ωB97M-V//ωB97X-D3(BJ) run on gaseous GeCl(OH)3, name: chlorotrihydroxygermane finished: proportion of Ge 4s character in the extra electron's orbital in the optimised anion structure = 29 %, proportion of O 2p character in the extra electron's orbital in the optimised anion structure = 26 %, proportion of Ge 4p character in the extra electron's orbital in the optimised anion structure = 20 %, proportion of Cl 3p character in the extra electron's orbital in the optimised anion structure = 17 %, proportion of the added electron's orbital lying outside the occupied shells of the free atoms at the optimized anion geometry = 5 %, √⟨r²⟩ of the excess-electron orbital at the anion's equilibrium structure = 2.0 Å
rev-vdW-DF2 run on Si3H8 adsorbed on Si-terminated tetragonal MoSi2(112) precovered with 12.1 O per nm², 1.24 nm² cell (remark: the surface itself rearranges; the layer has a lower arrangement that the search missed; may include a further rebuilding of the surface) finished: q_Bader(ads) = 0.09 e, change in work function due to adsorption = -0.78 eV, highest unscaled harmonic adsorbate frequency ω_max = 2185 cm-1
PBE0-D3(BJ) run on gas-phase reaction BMeCl2 → BCl2 + Me (remark: not checked against measurements) finished: DH_298 (bond dissociation enthalpy) = 432.6 kJ/mol, ΔS_rxn at 298 K and 1 bar = 156 J/(mol K)
optB88-vdW//rev-vdW-DF2 run on the reaction SiH3* → SiH2* + H* on Ru(10-11) (remark: the same calculation in rev-vdW-DF2 missed its lab check) finished: intrinsic activation energy of the surface step, from the adsorbed reactant = 0.06 eV
HISS run on near-interfacial V_O in an amorphous Al₂O₃/InGaZnO₄ bilayer, both layers amorphous, 2.5 Å into the amorphous InGaZnO4 from interface 2, at a site bonded to 1 Ga + 2 In + 1 Zn (remark: one site in one model; a nearby site is lower; a lower state of another sort isn't counted; not converged with the cell's size; a lower structure may be missing; the same calculation in HSE06 missed its lab check) finished: Hubbard U of the defect level, U_eff, with q = +1 as the middle charge state = -2.48 eV
transition-state theory with Eckart tunneling on ωB97M-V//ωB97X-D3(BJ) run on gas-phase reaction H2O + SiH(OSiH3)3 → H2 + Si(OH)(OSiH3)3, second reactant: a molecular model of a hydride; surface modeled: silica (remark: not checked against measurements) finished: log10(k∞/k_coll) at 100 °C = -23.3, log10(k∞/k_coll) at 200 °C = -19.4, log10(k∞/k_coll) at 300 °C = -16.8, log10(k∞/k_coll) at 400 °C = -14.9
r²SCAN+rVV10 run on tetragonal (P42/nmc) Hf0.5Zr0.5O2 with Y on 12.5% of the cation sites and compensating vacancies on 3.12% of the O sites, clamped to the polar phase's (111) plane at 0% biaxial strain, in its own lowest orientation, one quasi-random Hf14Zr14Y4O62 cell (remark: not checked against measurements; the tetragonal cell is distorted, and is tetragonal only on average) finished: average high-frequency dielectric constant ε∞ = 4.78
DD-PBE0 run on substitutional N at the O site in a-InGaZnO with In:Ga:Zn = 5:1:3, at an O site originally bonded to Zn at 1.91 Å, Zn at 1.99 Å, In at 2.25 Å, Fermi level at the conduction band minimum, against ½N2 and ½O2 (remark: a learned potential made the glass; not checked against measurements, and a related check on crystals missed; one site in one model) finished: E_f (q = +1) = 5.14 eV, E_f (q = -1) = 3.72 eV
B2GP-PLYP-D3(BJ)//ωB97X-D3(BJ) run on gaseous FeBr2(CO)4, name: dibromotetracarbonyliron finished: quintet-state electronic energy relative to the singlet state = 1.13 eV
ωB97X-D3(BJ) run on gaseous AlMe2(SH)⁻, doublet, anion of: dimethyl(sulfanyl)aluminium finished: net Hirshfeld charge on the Al atom = 0.06 e, Hirshfeld charge q(CH3) of each methyl ligand = -0.35 e, net Hirshfeld charge on the hydrosulfide ligand = -0.37 e, Al Hirshfeld spin population = 0.74, Hirshfeld spin population on each methyl ligand = 0.1, Hirshfeld spin population on the sulfanyl ligand = 0.08
transition-state theory on rev-vdW-DF2//r²SCAN+rVV10 run on OH-terminated 4H-SiC(0001) (one OH per surface Si atom), (dimethylamino)trimethylsilane adsorbed, 0.98 nm² cell (remark: not checked against measurements; on the hexagonally stacked one of this polytype's two terraces) finished: log10 of the molecular desorption rate constant in s⁻¹ at 150 °C = 12.5
r²SCAN+rVV10 run on hydroxylated m-HfO₂(-111) slab with 2.3 singly coordinated and 2.3 bridge-bonded OH groups per nm² of surface, C atom (bonded to 3 H and C) of intact adsorbed BuSH, coverage 0.76 per nm² finished: d_C-H = 1.09 Å, internuclear distance of the carbon-carbon bond = 1.52 Å, vertical offset Δz from the highest non-H atom of the pre-adsorption surface = 2.1 Å
transition-state theory on optB88-vdW//r²SCAN+rVV10 run on bare TiN(100), reaction Ru(EtCp)2 → C14H17Ru* + H* (by C-H scission, on the surface's metal atoms; Ru(EtCp)2 = bis(ethylcyclopentadienyl)ruthenium) at a full inhibitor layer of benzotriazole (bound by benzotriazole → C6H4N3* + ½ H2; 5.0 per nm²), 1.78 nm² cell, gas at 10 Pa (remark: not checked against measurements; from a constrained structure, not a true saddle; the final products' energy is unknown; with estimated vibrations) finished: log10 of the site-normalized net reaction rate in s⁻¹ at 150 °C, with competing channels neglected = -51.8, log10 of the site-normalized net reaction rate in s⁻¹ at 250 °C, with competing channels neglected = -42.0, log10 of the site-normalized net reaction rate in s⁻¹ at 350 °C, with competing channels neglected = -35.4
r²SCAN-D4//PBE0-D3(BJ) run on the gas-phase reaction Si(tBu)(OMe)3 → SiH(OMe)3 + Me2C=CH2 (remark: not checked against measurements) finished: one-step activation enthalpy at 298 K = 318.3 kJ/mol
r²SCAN+rVV10 run on H-covered Si(001)-2×1, band of the twist of GeH2 bonded to two Si (mixed with the wag of GeH2 bonded to two Si; 2 modes per cell) at the reacting site before the step H* + H* → H2(g) (with one atom from each of two neighbouring top atoms that aren't dimerised (GeH-H and GeH-H); each site atom also has an outer H), 2.4 nm² cell finished: contribution of the assigned motion to the band = 74 %
DD-r²SCAN run on α-aluminum(III) oxide (R-3c), O-site P, net spin 1 μB at charge +4 and 0 μB at charge +3 (remark: it has rearranged away from the named sites; an unsure charge correction; such barriers missed their lab check, and real ones can be far lower) finished: Eb (Marcus), electron capture, q = +4 = 2.37 eV, classical hole-capture energy barrier from the crossing of the configuration-coordinate curves, initial charge +3 = 1.29 eV, activation barrier for capture of a hole at charge +3, Marcus model = 0.72 eV
B2GP-PLYP-D3(BJ)//ωB97X-D3(BJ) run on reaction WF₅Cl(g) + e⁻ → WF₄Cl(g) + F⁻(g) (remark: not checked against measurements) finished: thermodynamic threshold (T = 0 K) = 1.35 eV
r²SCAN+rVV10//rev-vdW-DF2 run on bond-breaking step MoCl₄* → MoCl₃* + Cl* on oxygen-precovered molybdenum (110), 10.7 O nm⁻², 1.12 nm² cell (remark: the same calculation in rev-vdW-DF2 missed its lab check on clean surfaces' barriers; the layer has a lower arrangement that the search missed) finished: apparent activation barrier, referenced to the gas-phase reactant = -2.95 eV, ΔΔE_TS (covered − clean, each vs. gas phase) = 2.78 eV
r2SCAN meta-GGA run on amorphous Ga2O3, O atom (bonded to 3 Ga; 3.77 Å from the defect) at an O vacancy holding one H (charge +1; as H on metal; the missing O was bonded to 3 Ga; nearest metals Ga at 1.8 Å, Ga at 2.0 Å, Ga at 2.9 Å, Ga at 3.0 Å and Ga at 3.4 Å) (remark: not checked against measurements; a learned potential made the glass; without the cell's charged background, about 0.2 eV higher per unit of positive charge; with the core hole its sign may differ) finished: initial-state O 1s binding energy relative to the average for oxygen in the defect-free film = -0.22 eV, initial-state O 1s core-level binding energy shift relative to the same atom in the defect-free structure = 0.00 eV
LAK on r²SCAN geometries run on amorphous oxide with a metal composition of In:Ga:Zn = 2:1:2, H on metal at an O vacancy holding two H (charge 0) (remark: such values missed their lab check, which had only other elements; a learned potential made the glass; some sites include a lasting rearrangement of the glass) finished: mean magnitude of the ²H quadrupolar coupling constant C_Q over 8 sites = 0.067 MHz, min abs(C_Q) for ²H over 8 sites = 0.028 MHz, ²H C_Q magnitude (max. of 8 sites) = 0.090 MHz, SD (1σ) of abs(C_Q) for ²H over 8 sites = 0.019 MHz
r²SCAN+rVV10 run on pyridine adsorbed on bare amorphous InGaZnO4, coverage 0.86 per nm², intact (remark: one small patch, and a learned potential made the glass) finished: length of the shortest adsorbate-to-surface N-Zn bond = 2.02 Å, largest Δd(C-N) on adsorption = 0.011 Å
r²SCAN+rVV10 on rev-vdW-DF2 geometries run on (110) face of bare tungsten, ordered monolayer of the carboxylic acid C12H24O2 (R-COOH → RCOO* + ½ H2, R = undecyl), 4.04 molecules per nm², 2 per cell (remark: this kind of calculation missed its lab check; such changes were mostly too negative) finished: work function change upon coating = -2.11 eV
DFT-LDA run on polar Pca2₁ phase of ZrO₂ with 6.25 cat.% Sc and compensating vacancies on 1.56% of O sites, (001) film at 0% biaxial strain, one quasi-random Zr30Sc2O63 cell (remark: not checked against measurements) finished: mean strain-clamped static permittivity, electronic plus ionic = 24.5, ε⊥ (static, normal to the film plane, fixed strain) = 26.5, average high-frequency dielectric constant ε∞ = 5.44, low-frequency dielectric constant along [100], the long axis, at constant strain = 21.0, εb at fixed strain (static) = 26.0, κ along the polar axis c (static, fixed strain) = 26.5
RPBE ΔSCF on r²SCAN+rVV10 geometries run on clean CoSi₂(111) with the surface stacking sequence Si/Co/Si, surface Si atom (bonded to 2 Co and Si, and to F and C of the adsorbate; 0.3 Å above the adsorbate-free surface's top heavy atom) beside reacted CF (split into C (on Si) and F (on Si)), coverage 0.91 per nm² (remark: its lab check passed, but had no case like this; other products may be lower) finished: Si 2p3/2 core-level binding energy (CLBE, Fermi-level reference, aligned to one measured peak) = 100.08 eV, Si 2p3/2 core-level shift with respect to the substrate line = 0.58 eV